Simulation summary

Task: estimate the ωB97M-V/SMD//B3LYP-D4 result for Si-N bond scission by aqueous HF in Si(NH2)2(OH)-NHSiH3 (a model cluster for Si3N4) (microsolvated by 4 extra waters, 1 mol/L etchant, associative route) (remark: this method missed its lab check).
Answer: electronic energy of the pre-reaction complex with respect to the separated reactants -75.4 kJ/mol, electronic energy of the Si–F bond-forming first transition state with respect to the separated reactants -57.7 kJ/mol, electronic energy ΔE of the first intermediate (an adduct) with the separated reactants as zero -125.1 kJ/mol, electronic energy of TS2 (H transfer) relative to the separated reactants -59.8 kJ/mol, INT2 (adduct) electronic energy relative to infinitely separated reactants -63.3 kJ/mol and E_rel of TS3 (2 H transfers, electronic energy, zero at isolated reactants) -54.8 kJ/mol

Task: estimate the ωB97M-V/SMD//B3LYP-D4 result for the breaking of the Si-N bond by HF2⁻(aq) in SiN_x modeled as the cluster Si(NH2)3-NH2 (etchant at 1 mol/L, no additional explicit waters, associative path) (remark: this method missed its lab check; with so few waters the separated reactants lie too high, so the etchant seems too reactive).
Answer: electronic energy of the pre-reaction complex with respect to the separated reactants -15.0 kJ/mol, electronic energy of the Si–F bond-forming first transition state with respect to the separated reactants 20.5 kJ/mol, electronic energy ΔE of the first intermediate (an adduct) with the separated reactants as zero -54.9 kJ/mol, INT2 (adduct) electronic energy relative to infinitely separated reactants -53.8 kJ/mol, electronic energy of the second saddle point (Si-N breaking) relative to the separated-reactant asymptote -24.5 kJ/mol and E_el(product complex) − E_el(separated reactants) -89.9 kJ/mol

Task: estimate the ωB97M-V/SMD//B3LYP-D4 result for water-induced W–O bond scission in aqueous WO2(OH)-OWO2OH (a molecular model of WO3) (no additional explicit H2O molecules, 1 mol/L etchant, hydrolytic route) (remark: this method missed its lab check; includes the metal's uptake of water; the metal may hold too few waters; forms with a further bridge, which can be much lower, were left out).
Answer: electronic energy of the pre-reaction complex with respect to the separated reactants -41.4 kJ/mol, electronic energy change from isolated reactants to the transition state for tungsten–oxygen bond cleavage -12.8 kJ/mol and E_el(product complex) − E_el(separated reactants) -16.0 kJ/mol

Q: What does ωB97M-V/SMD//B3LYP-D4 give for the silicon nitride wet-etch step in which aqueous HF with H3PO4 breaks the Si-N bond of the model cluster Si(NH2)2(OH)-N(SiH3)2 (3 extra explicit H2O, [preassociated etchant] = 1 M, associative mechanism) (remark: this method missed its lab check)?
A: The electronic energy of the pre-reaction complex with respect to the separated reactants is -73.2 kJ/mol, the electronic energy of the Si–O bond-forming first transition state with respect to the separated reactants is -79.8 kJ/mol, the electronic energy ΔE of the first intermediate (an adduct) with the separated reactants as zero is -98.3 kJ/mol, the electronic energy change from the isolated reactants to transition state 2 (2 transfers of hydrogen) is -68.1 kJ/mol, the INT2 (adduct) electronic energy relative to infinitely separated reactants is -138.4 kJ/mol and the electronic energy of the third transition state relative to the separated reactants (Si-F forms and 2 H transfers) is -105.3 kJ/mol.

Task: estimate the ωB97M-V/SMD//B3LYP-D4 result for the cleavage of the Sc–N bond by aqueous HF2⁻ in the ScF2(H2O)-NHSc(OH)2(H2O) cluster model of ScN (with 3 extra explicit water molecules and 1 M etchant, route where the new group first attaches to the metal) (remark: this method missed its lab check; includes the metal's uptake of water; the metal may hold too few waters; forms with a further bridge, which can be much lower, were left out).
Answer: electronic energy of the pre-reaction complex with respect to the separated reactants -174.2 kJ/mol, electronic energy of the Sc–F bond-forming first transition state with respect to the separated reactants -157.2 kJ/mol, electronic energy of the 1st intermediate (target bond intact, non-water ligand added to the metal) minus the sum of the electronic energies of the isolated reactants -214.6 kJ/mol, electronic energy of the second transition state (formation of the Sc–F bond) with respect to the isolated reactants -187.7 kJ/mol, IM2 electronic energy vs. isolated reactants (non-water ligand added to metal, target bond unbroken) -233.9 kJ/mol and electronic energy of the third transition state (Sc–N bond breaking with hydrogen transfer) with respect to the isolated reactants -185.0 kJ/mol

Q: What does ωB97M-V/SMD//B3LYP-D4 give for the aqueous cleavage of the Ge-Ge bond of GeH2(GeH3)-GeH3 (a cluster model of germanium) by F⁻ (4 further explicit waters, etchant at 1 mol/L, direct path with no adduct) (remark: this method missed its lab check)?
A: The electronic energy of the pre-reaction complex with respect to the separated reactants is -24.5 kJ/mol, the electronic energy of the first intermediate relative to the separated reactants (with the bond broken and a new group on the center) is 73.3 kJ/mol, the electronic energy of the post-cleavage intermediate Int2 (new ligand on the central atom) relative to the separated-reactant asymptote is 77.6 kJ/mol, the ΔE(TS3, H transfer) relative to isolated reactants is 110.9 kJ/mol and the E_el(product complex) − E_el(separated reactants) is 20.4 kJ/mol.

Task: estimate the ωB97M-V/SMD//B3LYP-D4 result for Si–Ge bond cleavage in Si(OH)2F-GeH3 (a cluster model of SiGe) by F⁻ in aqueous solution (microsolvated by 3 extra waters, 1 mol/L etchant, associative route) (remark: this method missed its lab check).
Answer: electronic energy of the pre-reaction complex with respect to the separated reactants -62.4 kJ/mol, electronic energy of the Si–F bond-forming first transition state with respect to the separated reactants -48.0 kJ/mol, electronic energy ΔE of the first intermediate (an adduct) with the separated reactants as zero -77.4 kJ/mol, electronic energy of the second saddle point (Si-Ge breaking) relative to the separated-reactant asymptote -37.3 kJ/mol, electronic energy of the post-cleavage intermediate Int2 (new ligand on the central atom) relative to the separated-reactant asymptote -58.3 kJ/mol and ΔE(TS3, H transfer) relative to isolated reactants -44.3 kJ/mol

Task: estimate the ωB97M-V/SMD//B3LYP-D4 result for the aqueous oxidation of the Si-Si bond of SiH2(NH2)-SiH3 (a cluster model of silicon-rich nitride) by HO2⁻ (3 extra explicit H2O, [etchant] = 1 M, multistep oxidation pathway) (remark: this method missed its lab check).
Answer: electronic energy of the pre-reaction complex with respect to the separated reactants -32.4 kJ/mol, electronic energy of the Si–O bond-forming first transition state with respect to the separated reactants -27.5 kJ/mol, electronic energy of the first intermediate relative to the separated reactants (with the bond whole) -44.3 kJ/mol, electronic energy of the second transition state relative to the separated reactants (Si-O forms and Si-O breaks) -21.0 kJ/mol, INT2 (adduct) electronic energy relative to infinitely separated reactants -62.6 kJ/mol and electronic energy of the third transition state relative to the separated reactants (Si-O forms, Si-Si breaks and O-O breaks) -25.1 kJ/mol

Q: What does ωB97M-V/SMD//B3LYP-D4 give for the aqueous cleavage of the Ge-O bond of Ge(GeH3)(OH)2-OGeH3 (a cluster model of germanium's native oxide) by F⁻ (microsolvated by 3 extra waters, 1 mol/L etchant, associative route) (remark: this method missed its lab check)?
A: The electronic energy of the pre-reaction complex with respect to the separated reactants is -56.6 kJ/mol, the electronic energy of the Ge–F bond-forming first transition state with respect to the separated reactants is -36.3 kJ/mol, the ΔE_el(separated reactants → intermediate adduct) is -46.8 kJ/mol, the electronic energy of the second saddle point (Ge-O breaking) relative to the separated-reactant asymptote is -3.2 kJ/mol and the E_el(product complex) − E_el(separated reactants) is -43.6 kJ/mol.

Q: What does ωB97M-V/SMD//B3LYP-D4 give for the reaction of the SiCN model cluster Si(CH2SiH3)(OH)2-NHSiH3 with HF2⁻ and NH4⁺ in water that breaks the Si–N bond (3 extra explicit H2O, [preassociated etchant] = 1 M, associative mechanism) (remark: this method missed its lab check)?
A: The electronic energy of the pre-reaction complex with respect to the separated reactants is -46.1 kJ/mol, the electronic energy of the Si–F bond-forming first transition state with respect to the separated reactants is -22.3 kJ/mol, the ΔE_el(separated reactants → intermediate adduct) is -73.2 kJ/mol, the electronic energy of the second saddle point (Si-N breaking) relative to the separated-reactant asymptote is -71.5 kJ/mol and the E_el(product complex) − E_el(separated reactants) is -88.1 kJ/mol.

Q: What does ωB97M-V/SMD//B3LYP-D4 give for the aluminum silicate model compound SiF3-OAl(OH)2(H2O) undergoing neutral Si–O hydrolysis in aqueous medium (3 additional explicit water molecules, pure water, associative mechanism) (remark: this method missed its lab check; includes the metal's uptake of water; the metal may hold too few waters; forms with a further bridge, which can be much lower, were left out)?
A: The electronic energy of the pre-reaction complex with respect to the separated reactants is -71.4 kJ/mol, the TS1 electronic energy relative to infinitely separated reactants (Si-O bond forming, H transferring) is -41.8 kJ/mol, the electronic energy ΔE of the first intermediate (an adduct) with the separated reactants as zero is -87.5 kJ/mol, the electronic energy of TS2 (H transfer) relative to the separated reactants is -40.7 kJ/mol, the INT2 (adduct) electronic energy relative to infinitely separated reactants is -59.5 kJ/mol and the electronic energy of TS3 (Si-O bond cleavage) relative to the separated reactants is -27.7 kJ/mol.

Q: What does ωB97M-V/SMD//B3LYP-D4 give for aqueous-phase scission of the silicon–oxygen bond in Si(OH)3-OSi(OH)3 (a molecular model for SiO2) by H3PO4 (microsolvated by 4 extra waters, 1 mol/L etchant, associative route) (remark: this method missed its lab check)?
A: The electronic energy of the pre-reaction complex with respect to the separated reactants is -68.0 kJ/mol, the TS1 electronic energy relative to infinitely separated reactants (Si-O bond forming, H transferring) is -17.8 kJ/mol, the ΔE_el(separated reactants → intermediate adduct) is -52.2 kJ/mol, the electronic energy of TS2 (Si–O bond cleavage and 4 H transfers) relative to separated reactants is 5.2 kJ/mol and the E_el(product complex) − E_el(separated reactants) is -60.7 kJ/mol.

Task: estimate the ωB97M-V/SMD//B3LYP-D4 result for HF/H3PO4 attack on the Si–N bond of Si(OSiH3)3–NHSiH3 (SiON cluster model) in water (3 extra explicit H2O, [preassociated etchant] = 1 M, associative mechanism) (remark: this method missed its lab check).
Answer: electronic energy of the pre-reaction complex with respect to the separated reactants -31.8 kJ/mol, electronic energy of the first transition state (Si–F bond formation with 2 hydrogen transfers) with respect to the isolated reactants -21.6 kJ/mol, ΔE_el(separated reactants → intermediate adduct) -80.7 kJ/mol, electronic energy of the second saddle point (Si-N breaking) relative to the separated-reactant asymptote -59.7 kJ/mol and E_el(product complex) − E_el(separated reactants) -98.4 kJ/mol

Task: estimate the ωB97M-V/SMD//B3LYP-D4 result for the cleavage of the Sn–O bond by aqueous HF2⁻ in the Sn(OH)3-OSn(OH)3 cluster model of SnO2 (with 6 extra explicit water molecules and 1 M etchant, route where the new group first attaches to the metal) (remark: this method missed its lab check; includes the metal's uptake of water; the metal may hold too few waters; forms with a further bridge, which can be much lower, were left out).
Answer: electronic energy of the pre-reaction complex with respect to the separated reactants -203.9 kJ/mol, TS1 electronic energy relative to infinitely separated reactants (Sn-F bond forming, H transferring) -151.7 kJ/mol, electronic energy of the 1st intermediate (target bond intact, non-water ligand added to the metal) minus the sum of the electronic energies of the isolated reactants -223.2 kJ/mol, electronic energy of the second transition state (formation of the Sn–F bond) with respect to the isolated reactants -179.7 kJ/mol, IM2 electronic energy vs. isolated reactants (non-water ligand added to metal, target bond unbroken) -249.2 kJ/mol and ΔE(TS3, H transfer) relative to isolated reactants -182.3 kJ/mol

Q: What does ωB97M-V/SMD//B3LYP-D4 give for the aqueous oxidation of the Ge-Ge bond of Ge(OGeH3)3-GeH3 (a cluster model of germanium under its native oxide) by peracetic acid (3 extra explicit H2O, [etchant] = 1 M, multistep oxidation pathway) (remark: this method missed its lab check)?
A: The electronic energy of the pre-reaction complex with respect to the separated reactants is -52.8 kJ/mol, the ΔE_el(separated reactants → intermediate adduct) is -35.3 kJ/mol, the electronic energy of the second transition state relative to the separated reactants (Ge-O forms, Ge-Ge breaks, O-O breaks and 2 H transfers) is 43.0 kJ/mol and the E_el(product complex) − E_el(separated reactants) is -424.9 kJ/mol.

Q: What does ωB97M-V/SMD//B3LYP-D4 give for the aqueous cleavage of the Si-O bond of Si(OH)3-OAs(OH)2 (a cluster model of arsenic-doped oxide) by OH⁻ with N(CH3)4⁺ (3 extra explicit H2O, [preassociated etchant] = 1 M, associative mechanism) (remark: this method missed its lab check)?
A: The electronic energy of the pre-reaction complex with respect to the separated reactants is -98.8 kJ/mol, the TS1 electronic energy relative to infinitely separated reactants (Si-O bond forming, H transferring) is -59.7 kJ/mol, the ΔE_el(separated reactants → intermediate adduct) is -84.1 kJ/mol, the electronic energy of the second saddle point (Si-O breaking) relative to the separated-reactant asymptote is -69.1 kJ/mol and the E_el(product complex) − E_el(separated reactants) is -101.4 kJ/mol.

Q: What does ωB97M-V/SMD//B3LYP-D4 give for F⁻ attack cleaving the Si-O bond of SiH(CH3)2-OSiH3, a cluster model of a silylated oxide or low-k film, in water (microsolvated by 3 extra waters, 1 mol/L etchant, associative route) (remark: this method missed its lab check)?
A: The electronic energy of the pre-reaction complex with respect to the separated reactants is -25.8 kJ/mol, the electronic energy of the Si–F bond-forming first transition state with respect to the separated reactants is -0.4 kJ/mol, the ΔE_el(separated reactants → intermediate adduct) is -14.2 kJ/mol, the electronic energy of the second saddle point (Si-O breaking) relative to the separated-reactant asymptote is 1.0 kJ/mol and the E_el(product complex) − E_el(separated reactants) is 0.4 kJ/mol.

Q: What does ωB97M-V/SMD//B3LYP-D4 give for the aqueous cleavage of the Si-Si bond of Si(OH)2-Si on an edge of a ten-atom silicon cage capped with H, as on a (100) face (a cluster model of silicon), by HF with H3O⁺ (3 extra explicit H2O, [preassociated etchant] = 1 M, associative mechanism) (remark: this method missed its lab check)?
A: The electronic energy of the pre-reaction complex with respect to the separated reactants is -42.7 kJ/mol, the electronic energy of the first transition state (Si–F bond formation with 2 hydrogen transfers) with respect to the isolated reactants is -1.9 kJ/mol, the ΔE_el(separated reactants → intermediate adduct) is -22.4 kJ/mol, the ZPE-uncorrected electronic energy of TS2 relative to separated reactants, Si-Si breaking plus 3 H transfers is 12.3 kJ/mol and the E_el(product complex) − E_el(separated reactants) is -154.8 kJ/mol.

Q: What does ωB97M-V/SMD//B3LYP-D4 give for aqueous-phase scission of the silicon–oxygen bond in Si(OSiH3)F2-OSiH3 (a molecular model for SiO2) by H3PO4 (microsolvated by 4 extra waters, 1 mol/L etchant, associative route) (remark: this method missed its lab check)?
A: The electronic energy of the pre-reaction complex with respect to the separated reactants is -38.0 kJ/mol, the electronic energy of the Si–O bond-forming first transition state with respect to the separated reactants is -26.6 kJ/mol, the electronic energy ΔE of the first intermediate (an adduct) with the separated reactants as zero is -47.5 kJ/mol, the electronic energy of TS2 (H transfer) relative to the separated reactants is -21.3 kJ/mol, the INT2 (adduct) electronic energy relative to infinitely separated reactants is -24.9 kJ/mol and the electronic energy of TS3 (Si-O bond cleavage) relative to the separated reactants is -13.4 kJ/mol.

Q: What does ωB97M-V/SMD//B3LYP-D4 give for the Si–O cleavage reaction SiF3–OAl(OH)2(H2O) + F⁻ in water (aluminum silicate cluster model) (microsolvated by 3 extra waters, 1 mol/L etchant, associative route) (remark: this method missed its lab check; includes the metal's uptake of water; the metal may hold too few waters; forms with a further bridge, which can be much lower, were left out)?
A: The electronic energy of the pre-reaction complex with respect to the separated reactants is -83.1 kJ/mol, the electronic energy of the Si–F bond-forming first transition state with respect to the separated reactants is -82.3 kJ/mol, the electronic energy ΔE of the first intermediate (an adduct) with the separated reactants as zero is -117.6 kJ/mol, the electronic energy of TS2 (H transfer) relative to the separated reactants is -90.8 kJ/mol, the INT2 (adduct) electronic energy relative to infinitely separated reactants is -104.5 kJ/mol and the electronic energy of TS3 (Si–O bond formation) relative to separated reactants is -88.8 kJ/mol.

Task: estimate the ωB97M-V/SMD//B3LYP-D4 result for the aqueous oxidation of the Ge-Ge bond of Ge(OH)2-Ge on an edge of a ten-atom cage cut from germanium and capped with H, as on a (100) face (a cluster model of germanium) by H2O2 (3 additional explicit water molecules, 1 M etchant, single-step oxidation) (remark: this method missed its lab check).
Answer: electronic energy of the pre-reaction complex with respect to the separated reactants -55.0 kJ/mol, electronic energy of the transition state relative to the separated reactants (2 Ge-O bonds form, Ge-Ge breaks and O-O breaks) 72.8 kJ/mol and E_el(product complex) − E_el(separated reactants) -421.6 kJ/mol

Task: estimate the ωB97M-V/SMD//B3LYP-D4 result for the aqueous cleavage of the Si-H bond of SiH-H on an edge of a ten-atom cage cut from silicon and capped with H, as on a (100) face (a cluster model of silicon) by water (helped by NH3) (microsolvated by 3 extra waters, 1 mol/L etchant, associative route) (remark: this method missed its lab check).
Answer: electronic energy of the pre-reaction complex with respect to the separated reactants -28.7 kJ/mol, TS1 electronic energy relative to infinitely separated reactants (Si-O bond forming, H transferring) 19.6 kJ/mol, ΔE_el(separated reactants → intermediate adduct) -10.6 kJ/mol, ΔE‡_elec (separated reactants → TS2, Si–H bond rupture with H transfer) 44.0 kJ/mol and E_el(product complex) − E_el(separated reactants) -70.9 kJ/mol

Q: What does ωB97M-V/SMD//B3LYP-D4 give for Si-O bond breaking by HF (aqueous, SiO_xN_y cluster model Si(OH)3-OSi(NH2)3) (microsolvated by 3 extra waters, 1 mol/L etchant, associative route) (remark: this method missed its lab check)?
A: The electronic energy of the pre-reaction complex with respect to the separated reactants is -80.6 kJ/mol, the electronic energy of the Si–F bond-forming first transition state with respect to the separated reactants is -47.7 kJ/mol, the ΔE_el(separated reactants → intermediate adduct) is -81.9 kJ/mol, the electronic energy of the second saddle point (Si-O breaking) relative to the separated-reactant asymptote is -44.5 kJ/mol and the E_el(product complex) − E_el(separated reactants) is -59.8 kJ/mol.

Q: What does ωB97M-V/SMD//B3LYP-D4 give for the Si-O bond-breaking step in wet etching of Ga silicate by aqueous H3PO4 (cluster model SiF3-OGa(OH)2(H2O)) (microsolvated by 3 extra waters, 1 mol/L etchant, associative route) (remark: this method missed its lab check; includes the metal's uptake of water; the metal may hold too few waters; forms with a further bridge, which can be much lower, were left out)?
A: The electronic energy of the pre-reaction complex with respect to the separated reactants is -104.6 kJ/mol, the electronic energy of the Si–O bond-forming first transition state with respect to the separated reactants is -73.1 kJ/mol, the electronic energy ΔE of the first intermediate (an adduct) with the separated reactants as zero is -100.9 kJ/mol, the electronic energy change from the isolated reactants to transition state 2 (2 transfers of hydrogen) is -71.4 kJ/mol, the INT2 (adduct) electronic energy relative to infinitely separated reactants is -94.9 kJ/mol and the electronic energy of TS3 (Si–O bond formation) relative to separated reactants is -67.1 kJ/mol.